Calculated properties

| Compound | Symmetry | Case | Theory | Remark | Result |
|---|---|---|---|---|---|
| SrMg2Ag | Cmcm | neutral Ag vacancy, Ag-rich | r2SCAN meta-GGA | - | ΔEf 1.10 eV |
| Y2O3 (yttrium(III) oxide) | - | diffusion of interstitial Co, bixbyite, 1+ charge state, unpaired electrons: 2 | HSE06 hybrid DFT | this method missed its lab check | migration energy Em for 3D transport 1.13 eV |